## ZnNiCoV (space group P4mm, No. 99)
r2SCAN results
remark: elastically unstable
elastic constant (C11): 201 GPa
elastic constant (C12): 207 GPa
elastic constant (C13): 150 GPa
elastic constant (C33): 225 GPa
elastic constant (C44): 104 GPa
elastic constant (C66): 136 GPa

## SnNa$_5$P$_3$ (space group P2$_1$/c, No. 14)
r2SCAN results
elastic constant (C44): 17.3 GPa
elastic constant (C55): 16.7 GPa
elastic constant (C66): 22.2 GPa
elastic constant (C15): -1.5 GPa
elastic constant (C25): 1.9 GPa
elastic constant (C35): 2.1 GPa